{"compound": "ordered W0.375Mo0.625", "space_group": "C2, #5", "method": "GGA-PBEsol", "lowest zone-center optical phonon frequency (negative if imaginary) [cm⁻¹]": 130.1, "electron-phonon coupling parameter": 0.356, "electronic mean free path ℓ at 300 K [nm]": 14.19}
{"compound": "CuPS3", "space_group": "P4_2/mnm, #136", "method": "r2SCAN+D4", "lowest zone-center optical phonon frequency (negative if imaginary) [cm⁻¹]": 43.48, "average high-frequency dielectric constant": 6.671, "polarization-averaged long-wavelength refractive index": 2.583}
{"compound": "PoGa2S4", "space_group": "I4/m, #87", "system": "(001) biaxial strain, ε = +1.2%", "method": "GGA-PBEsol", "lowest zone-center optical phonon frequency (negative if imaginary) [cm⁻¹]": 91.53, "average high-frequency dielectric constant": 7.665, "polarization-averaged long-wavelength refractive index": 2.769, "optical birefringence (extraordinary minus ordinary)": -0.372}
{"compound": "BaPbBO3Br", "space_group": "P3", "system": "+1.2% biaxial strain in the (0001) plane", "method": "r²SCAN", "lowest zone-center optical phonon frequency (negative if imaginary) [cm⁻¹]": 55.45, "average high-frequency dielectric constant": 3.128, "polarization-averaged long-wavelength refractive index": 1.768, "optical birefringence (extraordinary minus ordinary)": -0.035}